Calculated properties

formula	case	functional	remark	result
an interstitial O2 molecule in amorphous InGaZnO4	at a site beside a void where it rests at charge 0 as a triplet O2 molecule, with O bonded to no metal, and O bonded to no metal	HISS	a learned potential made the glass; not checked against measurements, and a related check on crystals missed; one site in one model; includes a lasting rearrangement of the glass	(0/2-) level's depth below the conduction band minimum 1.01 eV; (0/-) level's depth below the conduction band minimum 1.43 eV
substitutional N at the O site in a-InGaZnO with In:Ga:Zn = 10:1:1	O site, d(O–In) = 2.15, 2.15, 2.21, 2.21 Å in the pristine structure	r²SCAN	a learned potential made the glass; not checked against measurements, and a related check on crystals missed; the RPA puts such levels lower in energy; one site in one model	(+/-) level's depth below the conduction band minimum 0.84 eV